| compound | space group | method | result | measured |
|---|---|---|---|---|
| intermetallic YGa | I41/amd, no. 141 | DFT (PBE) | net spin moment 0.0 μB per atom | - |
| Fe5V3O12 | P21 | r2SCAN+U | net spin moment 0.1 μB per atom | - |
| intermetallic GdNi2Be3 | P6/mmm, no. 191 | r2SCAN meta-GGA | calculated band gap 0.0 eV | - |
| MnNiBe2 | Fm-3m | r2SCAN meta-GGA | calculated band gap 0.0 eV | - |
| vanadium sesquioxide | Pbcn, no. 60 | r2SCAN+U | crystallographic density D_x 5.06 g/cc; decomposition energy ΔE_d (compound minus competing phases) 38 meV atom⁻¹ | V2O3 (corundum, R-3c): density = 4.87 g/cm³ (given as specific gravity) |
| skutterudite CeRu4Sb12 | - | the free ion's multiplets | μ_eff (free f ion, 300 K) 2.6 μB | - |
| lithium barium phosphide LiBaP | P-6m2, no. 187 | DFT (PBE) | crystallographic density D_x 3.82 g/cc; decomposition energy ΔE_d (compound minus competing phases) 34 meV atom⁻¹; energy of cohesion 3.24 eV/atom | - |
| intermetallic Hf2Zr2In | I4/mmm, no. 139 | r2SCAN meta-GGA | modulus of elasticity in shear 45 GPa; Young's modulus 118 GPa | - |
| MnRuO3 | R-3 | r2SCAN+U | crystallographic density D_x 6.23 g/cc; density of states at the Fermi level 0.442 per eV per atom | - |
| sodium calcium indium sulfide NaCa2InS4 | Cmmm, no. 65 | HSEsol | calculated band gap 2.5 eV | - |
| BFe2LiO5 | P2/m, no. 10 | r2SCAN+U | highest magnetic moment on any atom 3.99 μB; spontaneous magnetization 0.00 T; lowest energy among non-FM spin configurations, referenced to FM -113 meV per magnetic atom | - |
| europium gadolinium tantalum oxide Eu2GdTaO6 | P21/c, no. 14 | DFT (PBE) | highest magnetic moment on any atom 6.69 μB; spontaneous magnetization 0.57 T; lowest energy among non-FM spin configurations, referenced to FM -18 meV per magnetic atom | - |
| As2Li2Si | Fdd2, no. 43 | r2SCAN meta-GGA | formation enthalpy -0.5 eV/atom | - |
| Fe2GeN3 | Cmc21, no. 36 | r2SCAN meta-GGA | crystallographic density D_x 5.53 g/cc; decomposition energy ΔE_d (compound minus competing phases) 45 meV atom⁻¹; energy of cohesion 4.70 eV/atom; density of states at the Fermi level 0.28 per eV per atom | - |
| LiBaSF | Cmcm | HSE06 hybrid DFT | cell volume per atom 19 Å³ per atom | - |
| AlCaFO4Si | C2/c, no. 15 | r2SCAN meta-GGA | r2SCAN high-frequency relative permittivity 2.78 | - |
| ytterbium osmium silicide YbOsSi2 | Cmcm, no. 63 | r2SCAN meta-GGA | cell volume per atom 18 Å³ per atom | - |
| B2BiNaO6 | Pa-3, no. 205 | r2SCAN meta-GGA | formation enthalpy -1.8 eV/atom | - |
| chromium fluoride Cr2F9 | P1, no. 1 | r2SCANh | cell volume per atom 13 Å³ per atom | - |
| zirconium monobromide | R-3m, no. 166 | r2SCAN+rVV10 | net spin moment 0.0 μB per atom | - |
| manganese vanadium sulfide Mn2VS3 | P63/mcm, no. 193 | r2SCAN meta-GGA | formation enthalpy -1.2 eV/atom | - |
| perovskite calcium titanate | Pnma, no. 62 | DD-r2SCANH | calculated band gap 4.3 eV | band gap = 3.5 eV (powder) |
| GePbSTe | P21/m, no. 11 | DFT (PBE) | crystallographic density D_x 6.57 g/cc; decomposition energy ΔE_d (compound minus competing phases) 39 meV atom⁻¹; energy of cohesion 3.34 eV/atom | - |
| LiLuZnAs2 | P3m1 | r2SCAN+rVV10 | cell volume per atom 19 Å³ per atom | - |